Within r²SCAN, a neutral vacancy on the Sr sublattice (V(Sr)) in Sr₂HfSnO₆ [#14] (calculated in a cell of 40 atoms) is found to have a net spin moment of the cell of 2 μB and a largest spin moment on one atom of 0.180 μB.
Within TASK, Se substituting for Br in PtBr2I2 [C2/m] (1 in 10) is found to have a net spin moment of the cell of 0.998 μB and a largest spin moment on one atom of 0.617 μB.
A neutral vacancy on the Sc sublattice (V(Sc)) in Sc₂C₃N₆ [#12] (calculated in a cell of 33 atoms) was studied in r²SCAN, where its net spin moment of the cell equals 3 μB and its largest spin moment on one atom equals 0.214 μB.
Within r²SCAN+rVV10, a neutral vacancy on the Cd sublattice (V(Cd)) (site 4 of 4) in Cd₄ZnSSe₄ [#160] (calculated in a cell of 30 atoms) (remark: doubtful: the moment doesn't fit the electron count, so bands are partly filled on this k-mesh) is found to have a net spin moment of the cell of 1.059 μB and a largest spin moment on one atom of 0.432 μB.
Within HSE06+D3(BJ), Cr substituting for Sb (site 3 of 3) in SbTe [P-3m1] (1 in 18) (remark: doubtful: the moment doesn't fit the electron count, so bands are partly filled on this k-mesh) is found to have a net spin moment of the cell of 3.5 μB and a largest spin moment on one atom of 3.787 μB.
A P substitutional on Se (P(Se)) in Cs₂MnSe₂ [#72] (site fraction 1/12) was studied in r²SCAN (remark: not the ground state), where its net spin moment of the cell equals 29 μB and its largest spin moment on one atom equals 4.448 μB.
A Ni substitutional on Zn (Ni(Zn)) in zincblende zinc(II) sulfide (site fraction 1/16) was studied in LDA, where its net spin moment of the cell equals 2 μB and its largest spin moment on one atom equals 1.205 μB.
Within LDA, a Cu substitutional on Al (Cu(Al)) (next to 3 C) in Al₆C₃N₂ [#166] (4.17% Cu substitution) (remark: doubtful) is found to have a net spin moment of the cell of 0.000 μB and a largest spin moment on one atom of 0.000 μB.